crystal  case  functional  remark  shortest bond length Cu-Cu [Å]  longest bond length Cu-Cu [Å]  bond length Cu-C (to the adsorbate) [Å]
bare Cu(111) surface  surface Cu atom (bonded to 9 Cu, and to C of the adsorbate; 0.1 Å above the adsorbate-free surface's top heavy atom; one of 2 alike) beside intact adsorbed W(CO)6, coverage 1.14 per nm²  r2SCAN+rVV10  at best metastable, as a reacted form is lower  2.53  2.59  1.97